- Li2ZnMnF6 (space group R3), temperature: 300: Boltzmann equation in r2SCAN average phonon linewidth-to-frequency ratio at 300 K from the Boltzmann transport equation with r2SCAN 5.63 %, ratio of coherence conductivity κc to total lattice thermal conductivity κL at 300 K (BTE with the r2SCAN functional) 21.94 %
- MgC4N2H4Cl2 (space group Cmmm), (010) facet: DFT (r2SCAN) IP 7.10 eV
- Zr3GeO8 (space group I-42m), start: r²SCAN: GW (G0W0 from r2SCAN) theoretical energy gap 6.15 eV
- BeAs2 (space group I4122): r2SCAN+rVV10 heat of formation 0.01 eV atom⁻¹
- NbRuB (space group Pmma): DFT (r2SCAN) net magnetic moment μ 0.00 μB/atom
- Cu3GaTe4 (space group I-42m), (213) facet: r2SCAN+rVV10 surface energy γ 0.58 J m⁻²
- CoSeI (space group Pmmn): r2SCAN+rVV10 heat of formation -0.24 eV atom⁻¹
- Sr5Ge2Bi (space group I4/mcm): DFT (PBEsol) G-modulus 23 GPa, elastic modulus 56 GPa